Computed values

* Ge(001)–GeO2 interface, Ge atom (bonded to 3 O at 1.88 to 1.92 Å; 1.6 Å from the defect's centre; 5.1 Å into the amorphous GeO2 from the interface) at an O vacancy (charge 0; 4.9 Å into the amorphous GeO2 from the interface) in a stack: r²SCAN ΔSCF on HSE06 geometries (remark: atoms' shifts narrowly missed their lab check; one small model of the interface; atoms move off their sites; without the defect, a final state kept from drawing electrons into an empty level) Ge 2p core-level shift (CLS) referenced to the same atom in the defect-free cell -2.49 eV
* Ge(001)–HfO2 interface, Ge atom (bonded to 1 F at 1.72 Å, 1 O at 1.85 Å and 2 Ge at 2.46 to 2.50 Å; bonded to the added F; 0.6 Å into the Ge from the interface) at a Ge dangling bond (backed by two Ge and one O) with added F (charge 0; 0.2 Å into the amorphous HfO2 from the interface) in a stack: PBEsol ΔSCF on HSE06 geometries (remark: atoms' shifts narrowly missed their lab check; one small model of the interface) Ge 2p CLS vs. the average BE inside defect-free Ge 1.18 eV, initial-state (IS) core-level shift ΔEIS of Ge 2p, with the mean binding energy inside the defect-free germanium taken as zero 0.60 eV, final-state relaxation part of the Ge 2p chemical shift vs. the average line inside defect-free germanium 0.58 eV
* HfO2/SiO2/Si0.75Ge0.25(001) (channel strained to Si), Ge atom (bonded to 2 Si at 2.33 to 2.35 Å, 1 Ge at 2.42 Å and 1 Sb at 2.60 Å; bonded to the added Sb; 1.9 Å into the Si0.75Ge0.25 from the Si0.75Ge0.25/SiO2 interface at the channel's lower face) at a Si dangling bond (backed by two Ge and one Si) with Sb in place of the Si (charge 0; 0.2 Å into the Si0.75Ge0.25 from the Si0.75Ge0.25/SiO2 interface at the channel's lower face) in a stack: r²SCAN ΔSCF on HSE06 geometries (remark: atoms' shifts narrowly missed their lab check; one small model of the interface; the alloy is an ordered stand-in) Ge 2p core-level shift (CLS) referenced to the same atom in the defect-free cell 0.06 eV
* monoclinic ZrO2, Ge–Ti defect pair (Ge_Zr–Ti_Zr), charge 0, atom: Ge with 6 O at 1.87 to 2.26 Å, part of the defect: HSE06 ΔSCF on r²SCAN geometries (remark: such values missed their lab check) Ge 2p binding energy minus that of germanium substituting for zirconium in charge state 0 -0.09 eV
* α-quartz GeO2 [P3121], F on O's site next to interstitial H, charge 0, atom: Ge with 1 H at 1.49 Å and 3 O at 1.76 to 1.79 Å, 1.5 Å from the defect: r²SCAN ΔSCF (remark: such values missed their lab check) binding-energy shift of the Ge 2p photoemission peak from its position in the defect-free material -0.50 eV, Ge 2p BE shift due to initial-state effects, relative to the perfect lattice -0.41 eV, final-state relaxation contribution to the Ge 2p BE shift from the perfect-lattice value -0.09 eV
* GaN, Ge–Li defect pair (Ge_Ga–Li_Ga), charge -1, atom: Ge with 4 N at 1.82 to 1.90 Å, part of the defect: PBEsol ΔSCF on r²SCAN geometries (remark: such values missed their lab check) Ge 2p binding energy minus that of germanium substituting for gallium in charge state +1 -0.95 eV
* Si0.5Ge0.5 grown pseudomorphically on Si(001), Ge atom (bonded to 2 Si at 2.40 Å and 2 Ge at 2.43 to 2.44 Å; 3.9 Å from the defect's centre; 4.9 Å into the Si0.5Ge0.5 from the interface) at a Si vacancy (charge 0; 2.1 Å into the Si0.5Ge0.5 from the interface) in a stack: r²SCAN ΔSCF on HSE06 geometries (remark: atoms' shifts narrowly missed their lab check; one small model of the interface) Ge 2p core-level shift (CLS) referenced to the same atom in the defect-free cell -0.12 eV
* 4H-SiC [P63mc], Ge–N defect pair (Ge_Si–N_C), 4H polytype, charge +1, on the Si site with 4 C at 1.89 to 1.90 Å and the C site with 4 Si at 1.88 to 1.90 Å, atom: Ge with 3 C at 1.93 Å and 1 N at 2.03 Å, part of the defect: r²SCAN ΔSCF (remark: such values missed their lab check) Ge 2p binding energy minus that of germanium substituting for silicon in charge state 0 1.01 eV, Ge 2p initial-state CLS vs. Ge_Si (q = 0) 0.96 eV, core-hole screening contribution to the Ge 2p binding-energy shift with respect to substitutional Ge_Si with charge 0 0.05 eV